DFT results

| Crystal | Symmetry | System | Functional | Remark | Result |
|---|---|---|---|---|---|
| o-hafnium dioxide | Pca2_1, #29 | substitutional palladium impurity at the hafnium site (PdHf) | DD-RSH-CAM | the carriers may be the host's own; a charge may not be stable | most positive stable charge state 2 e |
| zinc blende Ge0.5Si0.5 | - | substitutional aluminum impurity at the silicon site (AlSi) | DD-RSH-CAM | this method missed its lab check | most positive stable charge state 0.00 e; lower limit of the stable charge states -1 e |